DFT results

[PBE+D3(BJ)] WSeS (P-6m2): volume = 18.6 Å³ per atom
[PBE] Co2GeSi (P21): density of states within about 0.4 eV of the Fermi level = 0.449 states/eV per atom
[PBE] orthorhombic RhCu (Cmmm, no. 65): density of states within about 0.2 eV of the Fermi level = 1.300 states/eV per atom, mean Fermi velocity = 3.395 10⁵ m/s
[PW91] SnBrI, sheet: electron effective mass = 0.30 electron masses
[PBEsol] tetragonal SnSi5 (I-4m2, no. 119), in the GeSi5 lattice: elastic constant C44 = 60.12 GPa
[PBEsol] hexagonal Sr6GaAs5 (P6_3/mcm, no. 193): volume = 33.2 Å³ per atom
[LDA+U] tetragonal LaAgOS (lanthanum silver oxysulfide) (P4/nmm, no. 129): calculated band gap = 1.17 eV
[rev-vdW-DF2] 3R-molybdenum(IV) telluride: density = 7.551 g/cm³, mean distance to the nearest neighbour = 2.739 Å, lattice constant a = 3.556 Å, lattice constant c = 21.16 Å, mean distance from the Te site to its 3 nearest neighbours = 2.739 Å; vs lab value: MoTe2 (P63/mmc): density 7.7 g/cm³
[vdW-DF-cx] Zn2Cd3Sn3O8 (P4mm), at 2 GPa: density of states within about 0.4 eV of the Fermi level = 0.221 states/eV per atom
[PBEsol] monoclinic Li4NbCu3O8 (C2/m, no. 12), biaxial ε∥ = +1.5%, (001) plane: lattice constant a = 10.90 Å, lattice constant b = 5.773 Å, lattice constant c = 5.697 Å, density = 4.738 g/cm³, mean distance to the nearest neighbour = 1.990 Å, shortest distance from O to its first shell of neighbours = 1.919 Å
[MACE-MPA-0 (machine-learned potential)] rhombohedral Fe2IrNi2 (R-3m, no. 166) (remark: not the ground state): shear modulus (Hill average) = 71.59 GPa, Young's modulus (Hill average) = 190.0 GPa, elastic constant C11 = 318.9 GPa, elastic constant C12 = 136.4 GPa, elastic constant C13 = 114.0 GPa, elastic constant C33 = 286.3 GPa
[PBE+D3(BJ)] tetragonal AlAsS2Se2 (P-4, no. 81), uniaxial [110] strain of +2% (remark: doubtful: the differences between the cells may be largely numerical noise or rounding): hole mass (harmonic mean over directions) = 0.667 m_e
[PBE+D3(BJ)] w-boron nitride: static dielectric constant = 6.8; vs lab value: BN (hexagonal, P63/mmc): static permittivity 4.08 (ceramic, 298 K, at 1 MHz)
[LDA] TiN (titanium(III) nitride), in the HfN lattice: density of states within about 0.2 eV of the Fermi level = 0.522 states/eV per atom, mean Fermi velocity = 5.983 10⁵ m/s, shear modulus (Hill average) = 111.8 GPa, Young's modulus (Hill average) = 255.4 GPa, elastic constant C11 = 224.9 GPa, elastic constant C12 = 65.97 GPa; vs lab value: unstrained TiN (Fm-3m): shear modulus 173 GPa (Brillouin scattering), Young's modulus 440 GPa; unstrained TiN (cubic, Fm-3m): C11 631 GPa, C12 165 GPa
[PBE] trigonal RuMo5N6 (P-3m1, no. 164): formation energy = -0.24 eV per atom
[PBEsol] trigonal Sn3Ge3Si2 (P3m1, no. 156), biaxial ε∥ = +0.5%, (11-20) plane: volume = 26.4 Å³ per atom